Calculated properties

Task: estimate the r2SCAN result for N-site-doped GaN (P63mc, [Sn]/([Sn]+[N]) = 2.78%, N_Sn = 1.2×10²¹ cm⁻³) (periodic neutral impurities, r2SCAN lattice of the undoped host, spin-orbit coupling neglected) (remark: not checked against measurements).
Answer: calculated mean energy of the third-lowest minority-spin impurity band in the gap (above the valence band edge) 1.99 eV, calculated bottom of the third-lowest minority-spin impurity band in the gap (above the valence band edge) 1.85 eV, calculated top of the third-lowest minority-spin impurity band in the gap (above the valence band edge) 2.20 eV, filling of the third-lowest minority-spin impurity band in the gap 14 %, share on Sn of the third-lowest minority-spin impurity band in the gap 34 % and share on Sn's neighbors of the third-lowest minority-spin impurity band in the gap 24 %

Task: estimate the r2SCAN+rVV10 result for an MFM capacitor at 0 V (ferroelectric: Pca21 Hf0.5Zr0.5O2 (111), both electrodes: Pt (111)) (6 cation planes thick, ordered alloy, fcc Pt strained to fit the film, abrupt single-domain model, polarization counted from cubic fluorite, with 1 O added for each outermost cation at its top interface, polarized away from the top interface, at the interface that the polarization points away from) (remark: not checked against measurements; an electrode reconstructed).
Answer: O(film)–Pt(electrode) contacts per unit interface area 30.9 per nm², minimum distance between O in the film and Pt in the electrode 1.97 Å, average O(film)–Pt(electrode) contact distance 2.07 Å, Hf(film)–Pt(electrode) contacts per unit interface area 4.4 per nm², minimum distance between Hf in the film and Pt in the electrode 2.92 Å and average Hf(film)–Pt(electrode) contact distance 3.04 Å

Q: What does r2SCAN on HSE06 geometries give for the Mg_Ga–C_O complex in monoclinic Ga2O3 (charge 0, spin 1/2, on the O site with 3 Ga at a mean 1.91 Å and the Ga site with 6 O at a mean 2.00 Å, about C1 symmetry, nucleus: Ga with 6 O at 1.89 to 2.09 Å, 4.47 Å from the atom with the most spin) (remark: the isotropic part lacks core polarization; in a test radical the isotropic part was over 25% off the all-electron value)?
A: The isotropic hf interaction constant a of ⁶⁹Ga is 22.2 MHz and the ⁶⁹Ga anisotropic hyperfine parameter b (A∥ = a + 2b) is 1.30 MHz.

Q: What does rev-vdW-DF2 give for the surface step Cu(CH3CH(CH3)NC(CH3)NC(CH3)CH3)_ads → Cu_ads + CH3CH(CH3)NC(CH3)NC(CH3)CH3_ads on Al/Cu-terminated θ-CuAl2(101) (remark: this method missed its lab check)?
A: The E_TS − E_IS, with the adsorbed reactant as initial state is 0.20 eV.

Q: What does HSE06 give for an N vacancy plus H close to the interface between Al2SiO5 and the (0001) face of GaN (1.5 Å into the GaN from its (0001) gallium-face interface with Al2SiO5 (interface 1)) (remark: one site in one model; the defect moves or rebonds away from this site; includes a wider rearrangement of the stack; the passivant doesn't stay bonded at the defect; its depth differs with its charge; not checked against measurements)?
A: The H binding energy (positive if bound) relative to interstitial H 5.1 Å into GaN, Fermi level at the GaN VBM is 0.54 eV and the binding energy of H (positive for bound) referenced to the H interstitial 5.1 Å deep in GaN, E_F at midgap of GaN is 0.54 eV.

Task: estimate the harmonic transition-state theory on optB88-vdW//rev-vdW-DF2 result for the CHCCH(O)CHCCH* + O* → CHCCHCH(O)CC* + OH* step on the (100) surface of Rh (remark: the same calculation in rev-vdW-DF2 missed its lab check on barriers).
Answer: lg(k_f/s⁻¹) at 200 °C, site-normalised, unit coverages -2.4, lg(k_f/s⁻¹) at 300 °C, site-normalised, unit coverages 0.2, lg(k_f/s⁻¹) at 400 °C, site-normalised, unit coverages 2.1 and 300 °C reverse rate constant per site at unit coverages, log10(k/s⁻¹) 2.4

Q: What does LAK on r2SCAN geometries give for an O atom (bonded to 3 In and 1 Ga; 2.82 Å from the defect) at interstitial H (charge -1; as H on metal; nearest metals In at 1.9 Å, In at 1.9 Å, Ga at 2.6 Å, In at 3.2 Å and Ga at 3.3 Å) in amorphous indium gallium oxide with an atomic In:Ga ratio of 2:1 (remark: such values missed their lab check; a learned potential made the glass; usually not the lowest form at this charge; includes a lasting rearrangement of the glass)?
A: The ¹⁷O QCC (C_Q) is 2.91 MHz.

Q: What does harmonic transition-state theory on optB88-vdW//rev-vdW-DF2 give for CH3CH2I(ads) → C2H5(ads) + I(ads) on Mo(110) at a N(CH3)2 precoverage of 4.5 nm⁻² (periodic surface cell of 1.12 square nanometres) (remark: the same calculation in rev-vdW-DF2 missed its lab check on clean surfaces' barriers; the layer rearranges into a higher form than its reference, and a lower one may exist; the barrier may be too low, as DFT didn't follow the whole path)?
A: The 300 °C reverse rate constant per site at unit coverages, log10(k/s⁻¹) is 0.3.

Task: estimate the DD-PBE0 on HSE06 geometries result for the Sc_Hf defect in monoclinic HfO2 (space group P21/c) (charge +1, spin 1, about C1 symmetry, nucleus: Sc with 7 O at 2.11 to 2.21 Å, part of the defect, 2.16 Å from the atom with the most spin) (remark: not checked against measurements; a lower, rearranged state exists).
Answer: eQV_zz/h at the ⁴⁵Sc nucleus 9.27 MHz

Q: What does harmonic transition-state theory on rev-vdW-DF2 give for the surface step CHNH2* → NH2* + CH* on aluminum/copper-terminated η2-CuAl(001), cell axes b < c < a (remark: this method missed its lab check on barriers)?
A: The log10(k_f/s⁻¹) at 200 °C is 4.2, the log10(k_f/s⁻¹) at 300 °C is 6.0, the log10(k_f/s⁻¹) at 400 °C is 7.2 and the 300 °C reverse rate constant per site at unit coverages, log10(k/s⁻¹) is -1.6.

Task: estimate the rev-vdW-DF2 result for the SiH2Cl2 adsorbate on a tetragonal WSi2(112) slab with Si termination and a pre-existing F adlayer of 14.5 atoms nm⁻² (periodic surface cell of 1.24 square nanometres) (remark: the surface itself rearranges; the layer rearranges into a lower form than its reference; the layer has a lower arrangement that the search missed; may include a further rebuilding of the surface).
Answer: total net Bader charge summed over the adsorbate atoms 0.04 e, ΔΦ (after minus before adsorption) -0.22 eV and highest adsorbate normal-mode frequency (harmonic approximation) 2238 1/cm

Task: estimate the HSE06 on r2SCAN geometries result for an O atom (bonded to 3 Ga; 3.68 Å from the defect) at interstitial H (charge -1; as a hydroxyl; nearest metals Ga at 2.5 Å, Ga at 2.8 Å, Ga at 2.8 Å, Ga at 2.8 Å and Zn at 3.2 Å) in amorphous gallium zinc oxide with an atomic Ga:Zn ratio of 5:1 (remark: such values missed their lab check; a learned potential made the glass; metals trap two of the electrons).
Answer: ¹⁷O QCC (C_Q) -5.00 MHz